intermetallic ScAuIn(11-20) slab in P-6m2, 4.7 Å film / HSE06 (remark: doubtful: it includes the strain energy of another functional's geometry) / surface formation energy: 1.10 J/m²
L12 DyAl<sub>3</sub>(111) slab, 9.7 Å film / SevenNet-l3i5 (machine-learned potential) / surface formation energy: 0.93 J/m²
intermetallic Mg<sub>4</sub>IrRh<sub>3</sub> in R-3m / BEEF-vdW (remark: doubtful: it includes the strain energy of another functional's geometry) / E<sub>f</sub>: -0.43 eV atom⁻¹
Rb4 Se1 Te1 in R-3m / LDA / theoretical largest gap near E<sub>F</sub>: 1.535 eV / theoretical HOMO-LUMO energy gap ΔE<sub>HL</sub>: 1.535 eV
NbCoTe<sub>2</sub> (niobium cobalt telluride) in Cmce, 2D sheet, 2 layers / HISS / DOS within ~0.2 eV of E<sub>F</sub>: 0.296 states/eV per atom
Zr<sub>3</sub>MnAl<sub>3</sub>Si<sub>2</sub> (zirconium manganese aluminum silicide) in P-62m, neutral Zr vacancy defect, 27-atom cell, from the pure elements / PET-OMat-S (machine-learned potential) / formation energy: 3.10 eV
intermetallic Pt<sub>2</sub>Ni<sub>5</sub>Ga<sub>2</sub>(110) slab in C2/m, 10.1 Å film / PBEsol / DOS within ~0.2 eV of E<sub>F</sub>: 1.344 states/eV per atom
NaMgSb in P4/nmm, Sn substituting for Sb, 1 in 16 / N12 / theoretical largest gap near E<sub>F</sub>: 0.446 eV / theoretical HOMO-LUMO energy gap ΔE<sub>HL</sub>: 0.000 eV